Computed values

Ba$_{2}$HfSe$_{4}$ (barium hafnium selenide) (space group P2$_{1}$/m, #11), Ba-site Na (Na$_\text{Ba}$) (site 2 of 2), 25% Na-doped by DFT (r2SCAN) → lattice constant a 7.632 Å, lattice constant b 6.771 Å, lattice constant c 9.272 Å, mean distance from the doped site to its 6 nearest neighbours 3.419 Å, change in volume per atom -4.170 %
Mn-Fe-Al compound MnFe$_{2}$Al (space group Fm$\bar{3}$m, #225), Mn-site vanadium, site fraction 1/8 by DFT (r2SCAN) (remark: not the ground state; doubtful) → lattice constant a 5.840 Å, mean distance from the doped site to its 8 nearest neighbours 2.498 Å, change in volume per atom -0.067 %
Ti4NO (space group I41md) by DFT (r2SCAN) → lattice constant a 6.985 Å, lattice constant c 6.016 Å, density 5.011 g/cm³, mean distance to the nearest neighbour 2.056 Å, shortest distance between two atoms 2.055 Å
MoSiC$_{2}$ (space group P$\bar{4}$m2, #115) by DFT-PBEsol → lattice constant a 3.119 Å, lattice constant c 4.777 Å
Ta$_{3}$Nb$_{3}$As$_{2}$P$_{4}$ (space group Imm2, #44) by DFT (r2SCAN) → lattice constant a 3.368 Å, lattice constant b 3.369 Å, lattice constant c 34.66 Å
Sr$_{2}$LaInTe$_{4}$ (strontium lanthanum indium telluride) (space group P2/m, #10) by DFT (r2SCAN) → lattice constant a 8.018 Å, lattice constant b 4.723 Å, lattice constant c 8.311 Å
HfPt3Se6Te2 (space group P3m1), Bi substituting for Se (site 2 of 6), 1 in 18 by r2SCAN+D3(BJ) → lattice constant a 3.820 Å, lattice constant c 22.30 Å, mean distance from the doped site to its 3 nearest neighbours 2.758 Å, change in volume per atom 0.631 %
Ta-Mo compound Ta$_{6}$Mo (space group R$\bar{3}$m, #166), Ta-site Zr (Zr$_\text{Ta}$) (next to 3 Mo and 11 Ta), site fraction 1/24 by DFT (r2SCAN) → lattice constant a 4.664 Å, lattice constant c 19.84 Å, mean distance from the doped site to its 14 nearest neighbours 3.065 Å, change in volume per atom 0.770 %
MgCoAs (magnesium cobalt arsenide) (space group Pnma, #62) by DFT (r2SCAN) → lattice constant a 6.420 Å, lattice constant b 3.928 Å, lattice constant c 6.868 Å, density 6.064 g/cm³, mean distance to the nearest neighbour 2.473 Å, shortest distance between two atoms 2.346 Å
La-Y-In compound LaY$_{2}$In$_{9}$ (space group P4/mmm, #123), In-site Pb (Pb$_\text{In}$) (site 3 of 4), site fraction 1/18 by DFT (r2SCAN) → lattice constant a 4.671 Å, lattice constant c 14.11 Å, mean distance from the doped site to its 12 nearest neighbours 3.321 Å, change in volume per atom 1.111 %
RhBO$_{3}$ (space group R$\bar{3}$c, #167) by DFT (r2SCAN) → lattice constant a 4.657 Å, lattice constant c 14.43 Å [experiment: a = 4.615, c = 14.349 Å (calcite)]
Sr-Pt-Au compound SrPtAu$_{11}$ (space group P$\bar{1}$, #2), Au-site Cu (Cu$_\text{Au}$) (next to 11 Au, 1 Pt and 1 Sr), site fraction 1/22 by DFT (r2SCAN) → lattice constant a 5.668 Å, lattice constant b 7.155 Å, lattice constant c 7.238 Å, change in volume per atom -0.378 %
Sc$_{5}$Si$_{2}$Te (space group Fmmm, #69), Te-site I (I$_\text{Te}$), site fraction 1/4 by DFT (r2SCAN) → lattice constant a 10.12 Å, lattice constant b 10.13 Å, lattice constant c 12.96 Å, mean distance from the doped site to its 10 nearest neighbours 3.104 Å, change in volume per atom 0.136 %
In$_{3}$Ga$_{3}$P$_{2}$As$_{4}$ (space group P1, #1) by DFT (r2SCAN) → lattice constant a 4.108 Å, lattice constant b 7.135 Å, lattice constant c 10.91 Å
D019 Mg$_{3}$Y (space group P6$_{3}$/mmc, #194), Mg-site Al (Al$_\text{Mg}$), site fraction 1/18 by DFT (r2SCAN) → lattice constant a 6.646 Å, lattice constant c 5.128 Å, mean distance from the doped site to its 12 nearest neighbours 3.231 Å, change in volume per atom -1.700 %
Pt-Cu-Al compound Pt$_{6}$Cu$_{5}$Al (space group Cmmm, #65) by DFT (r2SCAN) → lattice constant a 3.952 Å, lattice constant b 11.82 Å, lattice constant c 6.959 Å, density 15.48 g/cm³, mean distance to the nearest neighbour 2.600 Å, shortest distance between two atoms 2.589 Å